CsLa2CuSe4 (Cmcm) by r2SCAN+rVV10 → enthalpy of formation -1.8 eV/atom